{"formula": "a-InGaZnO (In:Ga:Zn = 1:4:1)", "case": "O atom (bonded to 2 In, 1 Ga and 1 Zn at 2.00 to 2.32 Å), melt-quench model no. 7, without defects", "xc": "r2SCAN", "remark": "such values missed their lab check; a learned potential made the glass; the sign means little, as η is near 1", "quadrupole coupling C_Q of ¹⁷O [MHz]": -2.91, "field-gradient asymmetry η": 0.90}
{"formula": "amorphous In-Ga oxide (In:Ga = 1:1)", "case": "O atom (bonded to 1 In and 2 Ga; 3.78 Å from the defect) at interstitial H (charge +1; as a hydroxyl; nearest metals In at 2.5 Å, Ga at 2.5 Å, Ga at 2.7 Å, Ga at 3.1 Å and Ga at 3.1 Å)", "xc": "r2SCAN", "remark": "such values missed their lab check; a learned potential made the glass; includes a lasting rearrangement of the glass", "quadrupole coupling C_Q of ¹⁷O [MHz]": 5.13, "field-gradient asymmetry η": 0.24}
{"formula": "amorphous Ga-Zn mixed oxide with a molar Ga-to-Zn ratio of 1:5", "case": "O atom (bonded to 4 Zn; 3.08 Å from the defect) at an O vacancy holding one H (charge -1; as H on metal; the missing O was bonded to 1 Ga and 3 Zn; nearest metals Zn at 1.6 Å, Zn at 2.2 Å, Zn at 2.2 Å, Ga at 2.3 Å and Zn at 3.3 Å)", "xc": "r2SCAN", "remark": "such values missed their lab check; a learned potential made the glass; it may ionize in a larger cell; metals trap two of the electrons, and in HSE06 such forms are almost never as stable as charge +1", "quadrupole coupling C_Q of ¹⁷O [MHz]": 2.22, "field-gradient asymmetry η": 0.36}
{"formula": "amorphous In-Ga mixed oxide with a molar In-to-Ga ratio of 2:1", "case": "O atom (bonded to 3 In and 1 Ga; 2.91 Å from the defect) at interstitial H (charge -1; as a hydroxyl; nearest metals Ga at 2.4 Å, In at 2.6 Å, Ga at 2.8 Å, In at 3.0 Å and In at 3.1 Å)", "xc": "HSE06 on r2SCAN geometries", "remark": "such values missed their lab check; a learned potential made the glass; metals trap two of the electrons, and in HSE06 such forms are almost never as stable as charge +1", "quadrupole coupling C_Q of ¹⁷O [MHz]": 4.06}